{"formula": "SiC", "sg": "F-43m", "case": "30° Shockley partial dislocation, Burgers vector 1/6⟨112⟩, line along ⟨110⟩, glide plane (111), core structure: glide set, with its core atoms paired along the line, dipole array with cores 15 Å apart", "xc": "r²SCAN", "remark": "the same calculation in HSE06 missed its lab check", "highest occupied level relative to the bulk VBM, over both cores (bulk band gap 1.72 eV) [eV]": 0.49, "lowest empty electronic level of the two cores, referenced to the bulk Ev (Eg,bulk = 1.72 eV) [eV]": 1.85}
{"formula": "Ge", "sg": "Fd-3m", "case": "perfect 60° dislocation, Burgers vector 1/2⟨110⟩, line along ⟨110⟩, glide plane (111), core structure: glide set, with a 5/7 ring and a single period, dipole array with cores 20 Å apart", "xc": "r²SCAN", "remark": "the same calculation in HSE06 missed its lab check; the cell has little or no gap, so it may not be converged; bands overlap or are partly filled", "HOMO position above bulk Ev, bulk bandgap 0.34 eV [eV]": 0.04, "LUMO energy above the bulk valence-band edge, with a bulk bandgap of 0.34 eV [eV]": 0.03}
{"formula": "GaN", "sg": "P63mc", "case": "perfect basal screw dislocation, Burgers vector 1/3⟨11-20⟩, line along ⟨11-20⟩, core structure: shuffle set, in the middle of a six-membered ring, dipole array with cores 16 Å apart", "xc": "HSE06 on r2SCAN geometries", "remark": "this method missed its lab check; may be wrong, to judge by measurements", "HOMO position above bulk Ev, bulk bandgap 3.21 eV [eV]": 0.16, "LUMO energy above the bulk valence-band edge, with a bulk bandgap of 3.21 eV [eV]": 2.98}
{"formula": "GaSb", "sg": "F-43m", "case": "90° Shockley partial dislocation, Burgers vector 1/6⟨112⟩, line along ⟨110⟩, glide plane (111), core structure: glide set, with the double-period reconstruction, dipole array with cores 21 Å apart", "xc": "HSE06 on r2SCAN geometries", "remark": "this method missed its lab check", "highest occupied level relative to the bulk VBM, over both cores (bulk band gap 0.78 eV) [eV]": 0.10, "lowest empty electronic level of the two cores, referenced to the bulk Ev (Eg,bulk = 0.78 eV) [eV]": 0.68}
{"formula": "BN", "sg": "F-43m", "case": "30° Shockley partial, Burgers vector 1/6⟨112⟩, line along ⟨110⟩, glide plane (111), core structure: shuffle set, without the glide set's core column, dipole array with cores 12 Å apart", "xc": "dielectric-dependent r2SCAN hybrid on r2SCAN geometries", "remark": "the same calculation in HSE06 missed its lab check", "highest occupied level relative to the bulk VBM, over both cores (bulk band gap 6.68 eV) [eV]": 0.55, "lowest empty electronic level of the two cores, referenced to the bulk Ev (Eg,bulk = 6.68 eV) [eV]": 3.53}
{"formula": "CdTe", "sg": "F-43m", "case": "90° Shockley partial dislocation, Burgers vector 1/6⟨112⟩, line along ⟨110⟩, glide plane (111), core structure: glide set, unreconstructed, dipole array with cores 22 Å apart", "xc": "HSE06 on r2SCAN geometries", "remark": "this method missed its lab check; the cell has little or no gap, so it may not be converged", "highest occupied level relative to the bulk VBM, over both cores (bulk band gap 1.52 eV) [eV]": 1.12, "lowest empty electronic level of the two cores, referenced to the bulk Ev (Eg,bulk = 1.52 eV) [eV]": 1.35}
{"formula": "InAs", "sg": "F-43m", "case": "perfect 60° dislocation, Burgers vector 1/2⟨110⟩, line along ⟨110⟩, glide plane (111), core structure: glide set, with a 5/7 ring and a single period, dipole array with cores 21 Å apart", "xc": "r²SCAN", "remark": "the same calculation in HSE06 missed its lab check; the cell has little or no gap, so it may not be converged", "highest occupied level relative to the bulk VBM, over both cores (bulk band gap 0.08 eV) [eV]": 0.16, "lowest empty electronic level of the two cores, referenced to the bulk Ev (Eg,bulk = 0.08 eV) [eV]": 0.21}
{"formula": "ZnTe", "sg": "F-43m", "case": "90° Shockley partial dislocation, Burgers vector 1/6⟨112⟩, line along ⟨110⟩, glide plane (111), core structure: glide set, unreconstructed, dipole array with cores 20 Å apart", "xc": "r²SCAN", "remark": "the same calculation in HSE06 missed its lab check", "highest occupied level relative to the bulk VBM, over both cores (bulk band gap 1.8 eV) [eV]": 1.13, "lowest empty electronic level of the two cores, referenced to the bulk Ev (Eg,bulk = 1.8 eV) [eV]": 1.54}
{"formula": "AlAs", "sg": "F-43m", "case": "60° perfect dislocation, Burgers vector 1/2⟨110⟩, line along ⟨110⟩, glide plane (111), core structure: glide set, with a 5/7 ring and a single period, dipole array with cores 20 Å apart", "xc": "dielectric-dependent r2SCAN hybrid on r2SCAN geometries", "remark": "the same calculation in HSE06 missed its lab check", "highest occupied level relative to the bulk VBM, over both cores (bulk band gap 2.35 eV) [eV]": 0.44, "lowest empty electronic level of the two cores, referenced to the bulk Ev (Eg,bulk = 2.35 eV) [eV]": 1.89}
{"formula": "Si", "sg": "Fd-3m", "case": "undissociated screw dislocation, Burgers vector 1/2⟨110⟩, line along ⟨110⟩, core structure: glide set, reconstructed with a double period, dipole array with cores 19 Å apart", "xc": "HSE06 on r2SCAN geometries", "remark": "this method missed its lab check", "HOMO position above bulk Ev, bulk bandgap 1.15 eV [eV]": 0.22, "LUMO energy above the bulk valence-band edge, with a bulk bandgap of 1.15 eV [eV]": 0.94}
{"formula": "BAs", "sg": "F-43m", "case": "Frank partial bounding an extrinsic stacking fault, Burgers vector 1/3⟨111⟩, line along ⟨110⟩, fault plane (111), core structure: 5/7 ring, with every atom fourfold, dipole array with cores 17 Å apart", "xc": "dielectric-dependent r2SCAN hybrid on r2SCAN geometries", "remark": "the same calculation in HSE06 missed its lab check; the cell has little or no gap, so it may not be converged; an electronic state is unsure", "highest occupied level relative to the bulk VBM, over both cores (bulk band gap 1.9 eV) [eV]": 0.16, "lowest empty electronic level of the two cores, referenced to the bulk Ev (Eg,bulk = 1.9 eV) [eV]": 0.56}
{"formula": "InP", "sg": "F-43m", "case": "undissociated screw dislocation, Burgers vector 1/2⟨110⟩, line along ⟨110⟩, core structure: shuffle set, in the middle of a six-membered ring, dipole array with cores 20 Å apart", "xc": "r²SCAN", "remark": "the same calculation in HSE06 missed its lab check", "HOMO position above bulk Ev, bulk bandgap 1.03 eV [eV]": 0.16, "LUMO energy above the bulk valence-band edge, with a bulk bandgap of 1.03 eV [eV]": 0.83}
{"formula": "AlN", "sg": "P6_3mc", "case": "mixed-type threading dislocation with Burgers vector a+c, Burgers vector b = 1/3⟨11-23⟩, ξ ∥ [0001], glide plane (1-100), most stable core structure found, periodic dipole array, core–core distance 17 Å", "xc": "HSE06 on r2SCAN geometries", "remark": "this method missed its lab check", "highest occupied level relative to the bulk VBM, over both cores (bulk band gap 5.59 eV) [eV]": 0.70, "lowest empty electronic level of the two cores, referenced to the bulk Ev (Eg,bulk = 5.59 eV) [eV]": 4.72}
{"formula": "GaP", "sg": "F-43m", "case": "undissociated screw dislocation, b = 1/2⟨110⟩, ξ ∥ ⟨110⟩, most favourable core geometry identified, periodic array of dipoles with cores spaced 19 Å", "xc": "dielectric-dependent r2SCAN hybrid on r2SCAN geometries", "remark": "the same calculation in HSE06 missed its lab check", "HOMO position above bulk Ev, bulk bandgap 2.35 eV [eV]": 0.24, "LUMO energy above the bulk valence-band edge, with a bulk bandgap of 2.35 eV [eV]": 2.02}
{"formula": "AlP", "sg": "F-43m", "case": "perfect screw dislocation, Burgers vector 1/2⟨110⟩, line along ⟨110⟩, core structure: glide set, reconstructed with a double period, dipole array with cores 19 Å apart", "xc": "dielectric-dependent r2SCAN hybrid on r2SCAN geometries", "remark": "the same calculation in HSE06 missed its lab check", "HOMO position above bulk Ev, bulk bandgap 2.58 eV [eV]": 0.34, "LUMO energy above the bulk valence-band edge, with a bulk bandgap of 2.58 eV [eV]": 2.49}
{"formula": "GaAs", "sg": "F-43m", "case": "Frank partial bounding an extrinsic stacking fault, Burgers vector 1/3⟨111⟩, line along ⟨110⟩, fault plane (111), core structure: 5/7 ring, with every atom fourfold, dipole array with cores 20 Å apart", "xc": "dielectric-dependent r2SCAN hybrid on r2SCAN geometries", "remark": "the same calculation in HSE06 missed its lab check; the cell has little or no gap, so it may not be converged; an electronic state is unsure; bands overlap or are partly filled", "highest occupied level relative to the bulk VBM, over both cores (bulk band gap 1.37 eV) [eV]": 0.57, "lowest empty electronic level of the two cores, referenced to the bulk Ev (Eg,bulk = 1.37 eV) [eV]": 0.73}
{"formula": "ZnO", "sg": "P6_3mc", "case": "threading screw dislocation (TSD), b = [0001], line direction [0001], lowest-energy core found, dislocation dipole with 19 Å core separation", "xc": "HSE06 on r2SCAN geometries", "remark": "this method missed its lab check; the double 6 ring is named only for its starting structure", "HOMO position above bulk Ev, bulk bandgap 2.54 eV [eV]": 0.14, "LUMO energy above the bulk valence-band edge, with a bulk bandgap of 2.54 eV [eV]": 2.42}
{"formula": "InN", "sg": "P6_3mc", "case": "mixed-type threading dislocation with Burgers vector a+c, Burgers vector 1/3⟨11-23⟩, line along [0001], glide plane (1-100), core structure: 5/7 ring, dipole array with cores 21 Å apart", "xc": "LAK on r2SCAN geometries", "remark": "the same calculation in HSE06 missed its lab check; the cell has little or no gap, so it may not be converged; bands overlap or are partly filled", "HOMO position above bulk Ev, bulk bandgap 0.23 eV [eV]": 0.50, "LUMO energy above the bulk valence-band edge, with a bulk bandgap of 0.23 eV [eV]": 0.48}
{"formula": "AlSb", "sg": "F-43m", "case": "perfect screw dislocation, Burgers vector 1/2⟨110⟩, line along ⟨110⟩, lowest core structure found, dipole array with cores 21 Å apart", "xc": "dielectric-dependent r2SCAN hybrid on r2SCAN geometries", "remark": "the same calculation in HSE06 missed its lab check", "HOMO position above bulk Ev, bulk bandgap 1.92 eV [eV]": 0.18, "LUMO energy above the bulk valence-band edge, with a bulk bandgap of 1.92 eV [eV]": 1.59}
{"formula": "ZnSe", "sg": "F-43m", "case": "30° Shockley partial dislocation, Burgers vector 1/6⟨112⟩, line along ⟨110⟩, glide plane (111), core structure: glide set, unreconstructed, dipole array with cores 19 Å apart", "xc": "dielectric-dependent r2SCAN hybrid on r2SCAN geometries", "remark": "the same calculation in HSE06 missed its lab check", "highest occupied level relative to the bulk VBM, over both cores (bulk band gap 2.83 eV) [eV]": 0.81, "lowest empty electronic level of the two cores, referenced to the bulk Ev (Eg,bulk = 2.83 eV) [eV]": 2.70}
{"formula": "BP", "sg": "F-43m", "case": "30° Shockley partial dislocation, Burgers vector 1/6⟨112⟩, line along ⟨110⟩, glide plane (111), core structure: glide set, with its core atoms paired along the line, dipole array with cores 15 Å apart", "xc": "r²SCAN", "remark": "the same calculation in HSE06 missed its lab check", "highest occupied level relative to the bulk VBM, over both cores (bulk band gap 1.42 eV) [eV]": 0.15, "lowest empty electronic level of the two cores, referenced to the bulk Ev (Eg,bulk = 1.42 eV) [eV]": 1.15}
{"formula": "ZnS", "sg": "F-43m", "case": "undissociated screw dislocation, Burgers vector 1/2⟨110⟩, line along ⟨110⟩, core structure: shuffle set, in the middle of a six-membered ring, dipole array with cores 19 Å apart", "xc": "r²SCAN", "remark": "the same calculation in HSE06 missed its lab check", "HOMO position above bulk Ev, bulk bandgap 2.71 eV [eV]": 0.12, "LUMO energy above the bulk valence-band edge, with a bulk bandgap of 2.71 eV [eV]": 2.52}
{"formula": "C", "sg": "Fd-3m", "case": "Frank partial bounding an extrinsic stacking fault, Burgers vector 1/3⟨111⟩, line along ⟨110⟩, fault plane (111), core structure: 5/7 ring, with every atom fourfold, dipole array with cores 13 Å apart", "xc": "r²SCAN", "remark": "the same calculation in HSE06 missed its lab check", "HOMO position above bulk Ev, bulk bandgap 4.38 eV [eV]": 0.14, "LUMO energy above the bulk valence-band edge, with a bulk bandgap of 4.38 eV [eV]": 3.30}